First-principles data

At the DFT-LDA level, Y4BiAsO4 (space group Cmmm) (remark: doubtful: the cell and its end members may not have kept one structure) shows an E_mix (ref. Y2BiO2 and Y2AsO2, both I4/mmm) of 11.26 meV atom⁻¹.